Calculated properties

| Crystal | Case | Theory | Remark | Electron affinity [eV] |
|---|---|---|---|---|
| Sn₃SeS₅ | 2D form | PBE | doubtful | 5.07 |
| TiMo₃S₆Se₂ | 2D form, +2% biaxial strain in its plane | PBE | doubtful | 5.80 |
| CdI₂ | 2D form | HSE06 | - | 3.84 |
| CaH₄ZnO₄ | 2D form | PBE | - | 1.52 |
| Hf₃ZrSe₈ | 2D form, +2.25% biaxial strain in its plane | PBE | - | 4.98 |
| ScGe₂SbS₅ | 2D form | PBE | doubtful | 5.53 |
| MnBi2Te4 | sheet | PBE | - | 4.05 |
| In₃GaS₄ | 2D form, -0.5% biaxial strain in its plane | PBEsol | doubtful | 4.47 |
| TlI | 2D form, +1.5% biaxial strain in its plane | PBE | - | 2.65 |
| BiSbTe₃ | 2D form, -1% biaxial strain in its plane | PBEsol | - | 4.22 |
| MoTe2 | sheet, +3% uniaxial strain in its plane, at right angles to a shortest lattice vector | HSE06@PBE | - | 3.40 |
| ScAlO₃ | 2D form | PBE | doubtful | 5.76 |
| PbSe | 2D form, +2% biaxial strain in its plane | PW91 | - | 3.38 |
| TiSnS₄ | 2D form, +3% uniaxial strain along a shortest lattice vector, other dimensions held | PBEsol | - | 6.39 |
| SnBiSbTe4 | sheet, +3% uniaxial strain in its plane, at right angles to a shortest lattice vector | LDA | - | 4.84 |
| AsScS3 | sheet | PBE+D3(BJ) | - | 4.92 |
| GeSb₂SeTe₃ | 2D form, +1.2% biaxial strain in its plane | RPBE | doubtful | 4.77 |
| Bi₂Te₃ | 2D form, +0.5% biaxial strain in its plane | PBEsol | - | 4.53 |
| WMo3O12 | sheet, -2% biaxial strain in its plane | PBE | doubtful | 7.10 |
| BiIn₂SbTe₆ | 2D form | PBE | doubtful | 5.09 |
| InSbSe2Te | sheet, on the lattice of BiSbSe2Te | HSE06 | doubtful | 4.56 |
| ZrSe₂ | 2D form | PBE | - | 5.19 |
| Sn₂SSe | 2D form, +2.4% uniaxial strain along a shortest lattice vector | rev-vdW-DF2 | doubtful | 3.64 |
| ScSbSeTe₂ | 2D form | PBE | doubtful | 4.72 |
| Bi2Al2As3I3 | sheet, on the lattice of Bi2Al2As3Br3 | optB86b-vdW | doubtful | 4.18 |
| PbTiCl₃I₃ | 2D form, -1.6% biaxial strain in its plane | PW91 | doubtful | 4.78 |
| Hf₂S₃Se | 2D form, +1.5% uniaxial strain in its plane, at right angles to a shortest lattice vector | RPBE | - | 4.94 |
| GeBiSbTe₄ | 2D form | PBE | - | 4.21 |
| InGaSeTe | 2D form, +1.2% biaxial strain in its plane | SCAN | doubtful | 4.48 |
| InSe | 2D form, +2.4% uniaxial strain in its plane, at right angles to a shortest lattice vector | PBEsol | - | 4.70 |
| As₂Te₃ | 2D form, +1.5% uniaxial strain along a shortest lattice vector, other dimensions held | PBE | - | 4.12 |
| CrCl₃ | 2D form, +3% biaxial strain in its plane | PBE | - | 5.07 |